crystal & system & theory & remark & result \\
\hline
InGaZnO₄ in the amorphous phase & O atom (bonded to 1 Ga and 3 Zn; to 1 Ga and 2 Zn without the defect; 3.89 Å from the defect) at interstitial H (charge +1; as a hydroxyl; nearest metals Zn at 2.3 Å, Zn at 2.3 Å, Zn at 2.5 Å, In at 2.6 Å and Ga at 2.9 Å) & LAK on r2SCAN geometries & such values missed their lab check; a learned potential made the glass & oxygen-17 quadrupolar coupling C_Q 3.33 MHz \\
amorphous TiO₂ with 4.1 OH per nm² plus the O-MoO₂Cl* groups left by O-H* + MoO₂Cl₂ → O-MoO₂Cl* + HCl & reaction MoO2Cl* + H2 → MoHO2* + HCl, surface cell area 1.46 nm² & r2SCAN+rVV10 & one patch of a glass that a learned potential made; the precursor's own reaction is doubtful & Bader partial charge on the reacting Mo atom in the transition-state structure 2.60 e; Bader partial charge on the reacting Cl atom in the transition-state structure -0.55 e \\